Formula & Space group & System & Theory & Remark & Result \\
\hline
Zn3TeN4 & I-42m & - & r2SCAN meta-GGA & - & directional harmonic mean hole mass ⟨1/m$_h$*⟩⁻¹ 0.263 m_0 \\
Ge$_6$STe$_5$ & C2/m, no. 12 & - & DFT (PBEsol) & - & volumetric mass density 6.234 g cm⁻³; mean NN distance 2.854 angstrom; a 21.31 angstrom; unit-cell parameter b 4.117 angstrom; c-axis lattice parameter 7.121 angstrom; angle β between the conventional lattice vectors a and c 109.5 deg \\
ScNbSe$_4$ & P2/c, no. 13 & - & r2SCAN meta-GGA & - & V/N 24.3 Å³/atom \\
Pb$_2$FeO$_2$F$_2$ & I4/mmm, no. 139 & - & DFT (PBEsol) & - & V/N 14.9 Å³/atom \\
ScRuGa & Cmcm, no. 63 & - & optB88-vdW & - & electronic density of states near the Fermi level (within about 0.2 eV) 0.365 states/eV per atom \\
ordered Ni$_3$Sb$_{0.5}$As$_{0.5}$ & Cmmm, no. 65 & - & r2SCAN meta-GGA & - & V/N 11.9 Å³/atom \\
SnV$_2$O$_6$ & C2/c, no. 15 & on the lattice of SnNb2O6 & r2SCAN meta-GGA & - & calculated minimum direct band gap 1.074 eV \\
Ta$_6$Cu$_3$Ag & Amm2, no. 38 & - & DFT (PBEsol) & without LO-TO splitting & highest Γ-point phonon frequency 205 cm⁻¹ \\
Zr$_2$TaSiC$_4$ & P3m1, no. 156 & - & v2-sregTM & - & electronic density of states near the Fermi level (within about 0.2 eV) 0.402 states/eV per atom \\
Al6C3TeS2 & C2 & - & DFT-LDA & doubtful: it includes the strain energy of another functional's geometry & formation energy from the elements -0.38 eV atom⁻¹ \\
Hg$_2$SbI$_2$ & P$\bar{1}$, no. 2 & - & r2SCAN+D3(BJ) & doubtful & electron effective mass m* 0.37 m_0 \\
AgIn$_2$PS$_2$ & I$\bar{4}$m2, no. 119 & - & r2SCAN meta-GGA & - & calculated bandgap 0.59 eV \\